Simulation summary

Formula; Space group; Case; Functional; Remark; Result
zinc blende GaP; F-43m; As substitutional on Ga (As(Ga)), M_tot = 1 μ_B at q = +1, M_tot = 0 μ_B at q = 0; HISS; this method missed its lab check; "transition level above valence band (+1/0) 1.44 eV; transition level below conduction band (+1/0) 1.10 eV"
dissociation of adsorbed NiCl2 into adsorbed NiCl and Cl on Al/Ni-terminated NiAl(110) with 12.8 preadsorbed H atoms per nm²; -; 0.94 nm² surface supercell; optB88-vdW//rev-vdW-DF2; "the same calculation in rev-vdW-DF2 missed its lab check on clean surfaces' barriers; the layer rearranges into a higher form than its reference, and a lower one may exist; the barrier may be too high, as the path starts above the reactants' lowest state; the saddle has no imaginary mode on a rigid slab"; activation barrier from the adsorbed reactant 0.46 eV
hydrolysis of GeH(SiH3)2–SiH3 (a cluster mimicking SiGe) at the Ge–Si bond promoted by NH3(aq); -; 1 M etchant, +3 explicit H2O, direct reaction, no adduct formed; ωB97M-V/C-PCM//B3LYP-D4; "this method missed its lab check; ωB97M-V's barriers for Ge and SiGe are far above those from measured etch rates"; "Gibbs energy barrier at 25 °C (largest rise from the reactants or any minimum reached first) 182.9 kJ/mol; log10 of the Eyring rate per bond in s⁻¹ (25 °C, 1 mol/L of etchant) -19.3"
ferroelectric LiO3Ta; R3c; Cd substitutional on Ta (Cd(Ta)); DFT (r2SCAN); this charge state isn't settled; "distance from the Cd atom to its nearest neighbour, O (charge -2) 2.14 Å; displacement of the Cd atom from the lattice site (charge -2) 0.03 Å; distance from the Cd atom to its nearest neighbour, O (charge -3) 2.15 Å; displacement of the Cd atom from the lattice site (charge -3) 0.08 Å"
InP; F-43m; cleavage through a sheet of interstitial H in the (110) plane, 2.03 H per nm² or 1 per 2 primitive cells of the plane, neutral cell, cut between atomic planes 2.09 Å apart, with In and P outermost on both sides; HSE06 on r2SCAN geometries; not checked against measurements; "change in the relaxed work of separation per H atom (its segregation energy from the crystal to the new surface, negative if it embrittles) -1.45 eV; relative change in the relaxed work of separation (from the pure crystal's) -34.5 %; relaxed work of separation (both faces together) 0.891 J/m²"
O interstitial (O_i) near the interface, m-HfO2(001) on a-SiO2; -; d = 5.5 Å from interface 1 into the a-SiO2, q = +2: bonded to 1 O, q = -2: bonded to 2 Si, Fermi level at the valence-band maximum of monoclinic HfO2, relative to O2 molecules; HISS; "one site in one model; includes a wider rearrangement of the stack; its depth differs with its charge; not checked against measurements"; formation energy (charge -1) 5.17 eV
hydroxylated h-La2O3(0001) (10.0 OH nm⁻²); -; "band of the antisymmetric La-O stretch of O bonded to three La and Mo (mixed with the bend of OH bonded to three La; skeletal bend at Mo bonded to Cl and four O; one mode per cell) at the reacting site after the step O-H* + MoO2Cl2 → O-MoO2Cl* + HCl, 1.2 nm² supercell"; rev-vdW-DF2; "such values missed their lab check in r2SCAN+rVV10; one of several forms of this termination; the product may have lower forms; less sure, as it couples to atoms that were held"; harmonic wavenumber 447 cm-1
one F atom replacing one O atom in a-InGaZnO4 at a reduced density of 5.24 g/cm³; -; on a fourfold O site with Ga (1.86, 1.90 Å) and Zn (2.03, 2.27 Å) neighbors in the pristine host, Fermi energy at the conduction band edge, with respect to ½F2 and ½O2; hybrid DFT (HSE06); "a learned potential made the glass; not checked against measurements; one site in one model; includes a lasting rearrangement of the glass"; formation energy (charge +1) -0.27 eV
gaseous PH2(OiPr); -; name: isopropoxyphosphine; G0W0@ωB97X-D3(BJ)//ωB97X-D3(BJ); -; "binding energy of occupied level 1 (counted from the highest, with levels of like energy grouped) 9.9 eV; binding energy of occupied level 2 (counted from the highest, with levels of like energy grouped) 10.8 eV; binding energy of occupied level 3 (counted from the highest, with levels of like energy grouped) 11.8 eV; binding energy of occupied level 4 (counted from the highest, with levels of like energy grouped) 12.9 eV; binding energy of occupied level 5 (counted from the highest, with levels of like energy grouped) 13.4 eV; binding energy of occupied level 6 (counted from the highest, with levels of like energy grouped) 14.1 eV"
cubic CaF2; -; vacant Ca site (Va(Ca)), M_tot = 1 μ_B at q = +1, M_tot = 0 μ_B at q = 0; DFT (r2SCAN); "a lower electronic state was found; such energies were too low in their lab check"; "vertical emission energy if radiative (electron capture at charge +1) 4.92 eV; vertical photoionization energy (hole release from charge +1) 3.11 eV"
Ru; Fm-3m; [11-2] shear on (111) at fixed hydrostatic p = 4 GPa, other σij relaxed, σ and ε taken with respect to the unsheared state at p; DFT (r2SCAN); past the first instability in r2SCAN; "distance between the Ru-Ru neighbours that the load stretches most (at 10.5% shear strain) 2.799 Å; distance between the Ru-Ru neighbours that the load stretches most (at 14% shear strain) 2.850 Å; distance between the Ru-Ru neighbours that the load stretches most (at 17.5% shear strain) 2.905 Å; distance between the Ru-Ru neighbours that the load stretches most (at 21% shear strain) 2.959 Å; distance between the Ru-Ru neighbours that the load stretches most (at 24.5% shear strain) 3.016 Å"
amorphous mixed oxide of indium, gallium and zinc in the atomic proportions 1:4:1; -; O atom (neighbours Ga at 1.84 Å (which has 4 O), Ga at 1.87 Å (5 O), In at 2.19 Å (5 O)), pristine, quenched model 4, 1 eV broadening, energies calibrated against the measured ZnO peak; LAK with a full core hole on r2SCAN geometries; "such values missed their lab check; a learned potential made the glass"; "onset of the O K-edge absorption (where the cross-section reaches 0.25 Mb) 532.32 eV; centroid of the O K-edge absorption (over 528 to 548 eV) 538.94 eV; peak energy of the O K-edge absorption (1st of 4 peaks) 533.8 eV; peak energy of the O K-edge absorption (2nd of 4 peaks) 537.8 eV; peak energy of the O K-edge absorption (3rd of 4 peaks) 541.3 eV; peak energy of the O K-edge absorption (4th of 4 peaks) 546.0 eV"